Calculated properties

crystal & symmetry & case & theory & remark & result \\
\hline
InGaAl2N4 & I-42m & neutral In vacancy, 40-atom cell, from the pure elements & DFT (LDA) & doubtful: it includes the strain energy of another functional's geometry & formation energy 6.41 eV \\
lanthanum yttrium selenide (La$_4$YSe$_5$) & I4/m & (001) face, 6.0 Å thick & DFT-HSE06 & doubtful: it includes the strain energy of another functional's geometry & surface energy γ 0.43 J m⁻² \\